Calculated properties

We ran rev-vdW-DF2 on Ge3S4Se4Sn (P1, #1) and found that its mean electron mass is 0.55 electron masses.
When BiCa2Pb2SSb (I4mm, #107) is calculated with DFT (LDA), the mean electron mass is 0.20 electron masses.
When O10Sn3Zn2Zr (Cm, #8) is calculated with DFT-PBEsol, the mean electron mass is 0.31 electron masses.
When Bi3PRh4S4 (R3, #146) is calculated with WC, the mean electron mass is 0.62 electron masses.
We ran DFT-PBEsol on Ag2BiK4Sb (Amm2, #38) and found that its mean electron mass is 0.33 electron masses.
When ordered GaTe0.5Se0.5 (Pnma, #62) is calculated with HSE06+D3 (remark: doubtful: the k-mesh, or the interpolation on it, may be too coarse), the mean electron mass is 0.25 electron masses.
We ran DFT-PBEsol on Al2Ca2F2GeO8Si (C2, #5) and found that its mean electron mass is 0.46 electron masses.
We ran DFT (LDA) on MoSe2Te2W (Cm, #8) and found that its mean electron mass is 0.53 electron masses.
We ran hybrid DFT (HSE06) on Cl4F2KRb (P4/mmm, #123) and found that its mean electron mass is 0.62 electron masses.
We ran rev-vdW-DF2 on Bi6S2Se4Te3 (P-1, #2) and found that its mean electron mass is 0.13 electron masses.
When a 2D sheet of BiSiTe3 (R-3, #148) (2L) is calculated with DFT (LDA), the mean electron mass is 0.11 electron masses.
When LaMgNO (Pca2_1, #29) is calculated with r2SCAN+D3(BJ)-ATM (remark: doubtful), the mean electron mass is 1.17 electron masses.
We ran DFT (r2SCAN) on BaCu2O3Sr (P-1, #2) and found that its mean electron mass is 0.85 electron masses.
We ran r2SCAN+D3(BJ) on BrCl3Nb (C2/m, #12) and found that its mean electron mass is 2.20 electron masses.
We ran r2SCAN+SOC on K2PdTe2 (Cmc2_1, #36) and found that its mean electron mass is 0.53 electron masses.
We ran EV93 on a 2D sheet of I6Mg2V (C2/m, #12) (1L) and found that its mean electron mass is 1.65 electron masses.
When Sn2PtS5Se (Cm) is calculated with r2SCAN+D3(BJ), the mean electron mass is 0.77 electron masses.
We ran r2SCAN+D4 on a 2D sheet of LiCN4H2O (P-1, #2) (2L) and found that its mean electron mass is 4.86 electron masses.
When a 2D sheet of S4Sb6Se2Te3 (Cm, #8) (2L) is calculated with HLE17, the mean electron mass is 0.18 electron masses.
We ran r2SCAN+D3(BJ) on Bi4Se7S (Cm) (remark: doubtful) and found that its mean electron mass is 0.24 electron masses.
When BaO3Sn2 (Imma, #74) is calculated with DFT-PBEsol, the mean electron mass is 0.24 electron masses.
We ran r2SCAN-L on Ga5InSSe5 (Cm, #8) and found that its mean electron mass is 0.15 electron masses.
We ran TASK on SSeSnZn (P3m1, #156) and found that its mean electron mass is 0.62 electron masses.
When Al4GaSb3Se3 (Pmm2, #25) is calculated with DFT-PBEsol (remark: doubtful), the mean electron mass is 0.16 electron masses.
When a sheet of InSiTe3 (P-31m) (2 layers) is calculated with GAM, the mean electron mass is 0.31 electron masses.
We ran DFT-PBEsol on AgAl2CuTe4 (I-42m, #121) and found that its mean electron mass is 0.09 electron masses.
We ran HISS on MoSSe (R3m, #160) and found that its mean electron mass is 0.57 electron masses.
When La2N4W (Fddd, #70) is calculated with DFT (r2SCAN), the mean electron mass is 0.44 electron masses.
When CaSiSr (F-43m, #216) is calculated with MS-PBEl, the mean electron mass is 0.50 electron masses.
When Al2GaInP2Sb2 (Cm, #8) is calculated with r2SCAN+SOC (remark: doubtful: the gap is so narrow that the bands may be inverted), the mean electron mass is 0.28 electron masses.
We ran DFT (r2SCAN) on PdTl2Br5Cl (I4mm) and found that its mean electron mass is 0.44 electron masses.
We ran DFT-PBEsol on AlHPRb (P6_3mc, #186) and found that its mean electron mass is 0.43 electron masses.